Calculated properties

| Crystal | Space group | Theory | Result |
|---|---|---|---|
| ordered Mg0.75Zn0.25O | P-43m | GGA-PBEsol | lowest optical-branch frequency at the BZ center (negative for an imaginary mode) 178.7 cm^-1; lattice thermal conductivity at room temperature, averaged over x, y and z 37.07 W/m·K; average κL at room temperature (isotopically pure) 40.10 W/m·K |
| AgYGe | P63mc | DFT-LDA | mean atomic volume 20 Å³/atom |